Calculated properties

Within a mean-field microkinetic model on RPBE//rev-vdW-DF2 (worse than guessing on published processes), thermal ALD of CoSi on Co/Si-terminated CoSi(100) from Co(Me-amd)2, then Si2Cl6, then H2 (doses: 10 Pa for 2 s then 100 Pa for 10 s then 100 Pa for 10 s, with 5 s purges, Me-amd: N,N'-dimethylacetamidinate) (remark: this model missed its lab check; growth from the precursor alone may be false; the precursor already loosens a ligand as it lands; the model has no sink for the precursor's carbon, so any that stays limits growth; unlimited, CVD-like growth from an endless supply of gas, off the film's composition, with solid C favoured) is found to have a net Co growth per cycle (400 °C) of 180 atoms/nm² and a net Si growth per cycle (400 °C) of 0.53 atoms/nm².